Calculated properties

Calculations on a C–C defect pair (C$_\text{i}$–C$_\text{i}$) in diamond (carbon) (most stable geometry for each charge state) with DFT-r2SCAN yield a lowest principal value of the elastic dipole (positive if it expands the crystal) (charge +1, Fermi level at the valence band top) of 18.7 eV, a middle principal value of the elastic dipole (positive if it expands the crystal) (charge +1, Fermi level at the valence band top) of 22.7 eV and a highest principal value of the elastic dipole (positive if it expands the crystal) (charge +1, Fermi level at the valence band top) of 121.5 eV.
Calculations on the H adatom on the (110) surface of cubic molybdenum (space group Im-3m) (stepped (5 4 -1) surface without reconstruction, 11.5 Å terraces, step edges parallel to [1-11], one H for every 8.1 Å of step, at the terrace center and 2-fold coordinated by terrace Mo) with DFT-PBEsol (remark: not checked against measurements; on a coarse k-mesh; may be a saddle) yield an energy above its best site in the terrace's middle of 0.16 eV.
Calculations on the Σ59 (7-13)[11-2] symmetric tilt grain boundary in diamond-cubic Ge with DFT-r2SCAN yield a shortest Ge-Ge distance of 2.37 Å.
With CCSD(T)//ωB97X-D3(BJ), we obtain for gaseous V(NH2)4 (name: tetraamidovanadium) (remark: not checked against measurements; a large triples correction) a vertical ionization energy of 7.31 eV, an adiabatic ionization energy of 6.64 eV and an anion vertical detachment energy of 1.09 eV.
Calculations on B_Si at the ISF on the (111) plane in cubic elemental silicon (space group Fd-3m) (charge state 0, with its electron or hole retained, as under heavy doping) with r²SCAN (VASP) yield a relaxation volume (far from the fault) of -18.1 Å³.
With r²SCAN+rVV10//rev-vdW-DF2, we obtain for the adsorbate cyclo[C(C)CCHCHCH] on a NiSi(111) slab with Ni and Si both in the terminating layer (remark: the same calculation in rev-vdW-DF2 missed its lab check; the surface itself rearranges) a formation energy (against CH4(g) and H2(g)) of 7.81 eV.
With ωB97M-V//r²SCAN+rVV10, we obtain for the reaction O-SiH3* + H2O → O-SiH2(OH)* + H2 (co-reactant's ligand exchange; following O-H* + SiH3(NiPr2) → O-SiH3* + HNiPr2; the grafted Si is bonded to one O of the surface) on a-SiO$_{2}$ with 4.1 OH/nm² (lateral cell area of 1.45 nm²) (remark: not checked against measurements; one patch of a glass that a learned potential made) an adsorption energy before reaction (negative if bound) of -0.61 eV, a reaction energy (from the separated reactants to the separated products) of -1.22 eV, a reaction energy (from the separated reactants to the adsorbed products, before desorption) of -1.26 eV and a desorption energy of the gaseous product of 0.04 eV.
With PBE0-D3(BJ), we obtain for the gas-phase reaction Co(MeCp)(cod) → Co(MeCp) + cod (cod: 1,5-cyclooctadiene) a shortest Co-C distance to the leaving ligand in the reactant of 1.994 Å, a longest Co-C distance to the leaving ligand in the reactant of 2.003 Å, a total Wiberg-Mayer bond order to the leaving ligand of 1.91, a Bader charge on the leaving ligand in the reactant of -0.33 e and an electronic dissociation energy to unrelaxed fragments of 391 kJ/mol.
With r²SCAN on r²SCAN+rVV10 geometries, we obtain for the reaction Si-O + NH3 → Si-NH2 + H-O of one molecule with one Si-O bond in amorphous SiOCN (hydrogen content 11 at.%, cell composition Si$_{40}$O$_{40}$N$_{18}$C$_{10}$H$_{14}$) (attack at the Si of one SiO4 unit, 1.64 Å bond taken as typical, leaving O shared by 2 Si with a bridging angle of 114°) (remark: not checked against measurements; the glass is a bond-switching model) an energy of the molecule beside the bond before it reacts (relative to the free gas and the empty glass) of -0.11 eV.
With transition-state theory on r²SCAN+rVV10, we obtain for the reaction Si-CH3 + H2O → Si-OH + CH4 of one molecule with one Si-CH3 bond in amorphous carbon-doped silicon oxide (SiCOH) with a methyl/Si molar ratio of unity (represented by Si$_{22}$C$_{22}$O$_{33}$H$_{66}$) (attack on Si bonded to 3 O and 1 C, cleaving one typical 1.84 Å bond to C that carries 3 H and 1 Si, at 109°, 111° and 113° to that bond) (remark: not checked against measurements; the glass is a bond-switching model; may be several orders of magnitude too high; no tunnelling or back reaction) a log10 of the rate constant in s⁻¹ (once the molecule is beside the bond, 25 °C) of -18.3 and a log10 of the rate per bond in s⁻¹ (in equilibrium with the gas at 1 bar, 25 °C) of -25.5.
With ωB97M-V//ωB97X-D3(BJ), we obtain for gaseous Hacac (name: acetylacetone (enol)) a vertical ionization energy of 9.05 eV and an adiabatic ionization energy of 8.68 eV.
With ωB97X-D3(BJ), we obtain for gaseous RuCpCl(CO)⁻ (doublet, anion of: carbonylchloro(cyclopentadienyl)ruthenium) a zero-point energy of 2.529 eV.
Calculations on GaN (wurtzite), Mg content 16.7% and Ge content 16.7% of cation sites (fully relaxed Ga$_{32}$Mg$_{8}$Ge$_{8}$N$_{48}$ supercell, one special quasi-random structure) with DFT-HSE06 (remark: the same calculation in r2SCAN+rVV10 missed its lab check) yield an optical permittivity perpendicular to c of 4.99 and an optical permittivity along c of 5.12.
Calculations on the gas-phase ligand exchange Ir(hfac)(CO)2 + AlH3 → IrH(CO)2 + AlH2(hfac) (hfac: hexafluoroacetylacetonate) with ωB97M-V//ωB97X-D3(BJ) (remark: not checked against measurements) yield a transition-state enthalpy at 298 K (relative to the separated reactants, singlet path, step 2 of 2) of -114.6 kJ/mol.
Calculations on dissociative ionization of gaseous SiH$_{2}$FCl into SiHFCl + H⁺ + 2 e⁻ by electron impact with PBE0-D3(BJ)//ωB97X-D3(BJ) (remark: not checked against measurements) yield a thermochemical threshold energy at 0 K of 17.41 eV.
With PBE0-D3(BJ)//ωB97X-D3(BJ), we obtain for the gas-phase dissociative electron attachment e⁻ + MoO2(acac) → MoO(acac) + O⁻ (acac: acetylacetonato) (remark: not checked against measurements; a ground state's spin is unsure) a thermochemical threshold energy at 0 K of 4.97 eV.
With r²SCAN on PBEsol geometries, we obtain for Ta_Ru at an edge ⟨a⟩ dislocation with a prismatic glide plane in hexagonal elemental ruthenium (space group P6$_{3}$/mmc) (Burgers vector b = 1/3⟨11-20⟩, dislocation line ∥ [0001], glide plane (1-100), defect spacing along the line 8.5 Å) (remark: this method missed its lab check in other metals) a binding energy to the dislocation (positive if they attract) of 1.12 eV.
With HSE06 at r²SCAN's lattice, we obtain for H in an interstitial position (H$_\text{i}$) in cubic yttrium(III) oxide (q = -1, point group C3) a mean distance from H to 4 Y neighbours (for the defect's H) of 2.308 Å.
Calculations on the reaction B-O + HF → B-F + H-O of one molecule with one B-O bond in borosilicate glass (Si$_{30}$B$_{8}$O$_{72}$ model, Si:B = 15:4) (single site chosen for a low-energy product: bond length 1.38 Å, B under attack with 3 O neighbors, departing O with 2 B neighbors and a bond angle of 130°) with r²SCAN+rVV10 (remark: the glass is a bond-switching model) yield a calculated gap of the cell at Γ (before the molecule comes) of 6.21 eV, a calculated gap of the cell at Γ (with the molecule beside it, before it reacts) of 6.17 eV, a calculated gap of the cell at Γ (at the transition state) of 6.35 eV and a calculated gap of the cell at Γ (in the product) of 6.35 eV.
Calculations on a Zn atom (bonded to 4 O; 3.49 Å from the defect) at an O vacancy holding one H (charge +1; as H on metal; the missing O was bonded to 3 In; nearest metals In at 2.1 Å, In at 2.3 Å, In at 2.6 Å, In at 2.9 Å and In at 3.3 Å) in amorphous InGaZnO_x (In/Ga/Zn molar ratio 5/1/6) with DFT-r2SCAN (remark: not checked against measurements; a learned potential made the glass; without the cell's charged background, about 0.2 eV higher per unit of positive charge; with the core hole its sign may differ) yield an initial-state Zn 1s binding-energy shift (relative to its element's mean in the defect-free film) of -0.54 eV and an initial-state Zn 1s binding-energy shift (relative to the same atom without the defect) of 0.00 eV.
Calculations on gaseous MoO2Cl2(NHMe2)⁻ (doublet, anion of: dichloro(dimethylamine)dioxomolybdenum) with ωB97X-D3(BJ) yield a Hirshfeld spin population on each O atom of 0.06, a Hirshfeld spin population on each Cl atom of 0.05 and a Hirshfeld spin population on the dimethylamine ligand of 0.03.
Calculations on an O atom (bonded to 1 In and 3 Zn; 3.33 Å from the defect) at interstitial H (charge -1; as a hydroxyl; nearest metals Zn at 2.3 Å, Zn at 2.5 Å, Zn at 2.7 Å, In at 2.7 Å and In at 2.8 Å) in amorphous InGaZnO_x (In/Ga/Zn molar ratio 4/2/3) with DFT-r2SCAN (remark: not checked against measurements; a learned potential made the glass; it may ionize in a larger cell; metals trap two of the electrons, and in HSE06 such forms are almost never as stable as charge +1; without the cell's charged background, about 0.2 eV higher per unit of positive charge; with the core hole its sign may differ) yield an initial-state O 1s binding-energy shift (relative to its element's mean in the defect-free film) of -0.29 eV and an initial-state O 1s binding-energy shift (relative to the same atom without the defect) of 0.21 eV.
Calculations on wurtzite GaN with Lu on 4.17% of the cation sites (stress-free, one quasi-random Ga46Lu2N48 cell) with DFT-PBEsol (remark: not checked against measurements) yield an electromechanical coupling kt² of 1.9 %.
With LC-ωPBE-D3(BJ)/SMD//B3LYP-D4, we obtain for HF$_{2}$⁻-mediated Si–Ge bond scission in the SiGe model cluster Si(GeH$_{3}$)$_{2}$(OH)-GeH$_{3}$ in water (3 additional explicit water molecules, 1 M etchant, associative mechanism) (remark: this method missed its lab check; ωB97M-V's barriers for Ge and SiGe are far above those from measured etch rates) a Gibbs energy barrier at 25 °C (largest rise from the reactants or any minimum reached first) of 84.9 kJ/mol and a log10 of the Eyring rate per bond in s⁻¹ (25 °C, 1 mol/L of etchant) of -2.1.
Calculations on regular Si-Si bonding site near the interface of Si(001) with Si$_{4}$O$_{5}$N$_{2}$ (1.0 Å into the Si from interface 1, total charge +1, reaction: among the atoms of Si-H-Si, a step that breaks Si-H and Si-H and forms Si-Si and O-H) with r²SCAN + transition-state theory with a kT/h prefactor (remark: one path at one site in one model; a more direct path may be much lower; the products have a lower arrangement; not checked against measurements) yield a log10 of the zero-point-corrected reverse rate per second (at 125 °C) of 8.1 and a log10 of the zero-point-corrected reverse rate per second (at 400 °C) of 10.3.
Calculations on CH$_{3}$NC(CH$_{2}$)NCH$_{3}$* → CH$_{3}$NCNCH$_{3}$* + CH$_{2}$* on Si-terminated CoSi$_{2}$(111) with r²SCAN+rVV10//rev-vdW-DF2 (remark: not checked against measurements) yield a reaction energy (each species adsorbed separately) of -0.07 eV.
Calculations on the reaction Co(tmeda)Cl2* + SiI3* → Co(tmeda)Cl* + SiClI3* on Co/Si-terminated CoSi(100) (tmeda: tetramethylethylenediamine) with harmonic transition-state theory on rev-vdW-DF2 (remark: this method missed its lab check on barriers; close to its periodic image, so may depend on the cell's size; the barrier may be too low, as DFT didn't follow the whole path; the barrier may be far too high, as the path may not begin at the reactant's lowest pose) yield a log10 of the forward rate constant in s⁻¹ (200 °C, per site at unit coverages) of -6.3, a log10 of the forward rate constant in s⁻¹ (300 °C, per site at unit coverages) of -2.7 and a log10 of the forward rate constant in s⁻¹ (400 °C, per site at unit coverages) of -0.3.
With DFT-r2SCAN, we obtain for oxygen vacancy in amorphous Ga–Zn–O (Ga:Zn = 1:1) (162-atom supercell, sample 1) (remark: a learned potential made the glass; not checked against measurements; the RPA puts such levels lower in energy) a transition level below conduction band (+2/0, between each charge's most stable site) of -0.16 eV.
With ωB97M-V//ωB97X-D3(BJ), we obtain for the gas-phase dissociative electron attachment e⁻ + Rh(hfac)(C2H4)2 → Rh(hfac)(C2H4)⁻ + C2H4 (hfac: hexafluoroacetylacetonato) (remark: not checked against measurements) a thermochemical threshold energy at 0 K of -0.15 eV.
With harmonic transition-state theory on optB88-vdW//rev-vdW-DF2, we obtain for RhCl* → Rh* + Cl* on the Si-terminated (011) facet of RhSi (MnP structure type, axes b < a < c) (remark: the same calculation in rev-vdW-DF2 missed its lab check on barriers) a log10 of the forward rate constant in s⁻¹ (200 °C) of 9.7, a log10 of the forward rate constant in s⁻¹ (300 °C) of 10.2, a log10 of the forward rate constant in s⁻¹ (400 °C) of 10.6 and a log10 of the backward rate constant in s⁻¹ (300 °C, per site at unit coverages) of 10.4.
With rev-vdW-DF2, we obtain for SiFCH$_{3}$* on Si-terminated TaSi$_{2}$(10-12) a shortest bond from adsorbate Si to surface Si of 2.40 Å, a shortest bond from adsorbate Si to surface Ta of 2.58 Å, a C-H bond length within the adsorbate of 1.10 Å, a C-Si bond length within the adsorbate of 1.87 Å and a Si-F bond length within the adsorbate of 1.63 Å.
With r²SCAN ΔSCF on r²SCAN+rVV10 geometries, we obtain for an S atom (in ClOS; bonded to O and Cl, and to O of the surface; accepting an H bond from O) of reacted SOCl2 (split into ClO2S (with O from the slab, on Hf) and Cl (on Hf)) on a-HfO$_{2}$ (6.7 OH/nm²) (θ = 0.84 nm⁻²) (remark: not checked against measurements; one small patch, and a learned potential made the glass; other products may be lower; less sure, as electrons probably drifted into a level that the hole pulls down) a core-level S 2p3/2 binding-energy shift (relative to S bonded to O and 2 Cl in gaseous SOCl2) of -2.94 eV and a final-state (screening) part of the S 2p3/2 shift (relative to S bonded to O and 2 Cl in gaseous SOCl2) of -1.41 eV.